First-principles data

With r²SCAN, we obtain for Ra2EuNbO6 (radium europium niobium oxide) [Fm-3m, No. 225] a ΔE_hull of 0.0 meV/atom, an atomization energy per atom of 5.99 eV/atom and a D_calc of 8.23 g/cc.

Calculations on La2CuCoO6 (lanthanum copper cobalt oxide) [P21/c, No. 14] with r2SCAN+U yield a minimum Co–O interatomic distance of 1.94 Å, a minimum Cu–O interatomic distance of 1.97 Å and a minimum La–O interatomic distance of 2.41 Å.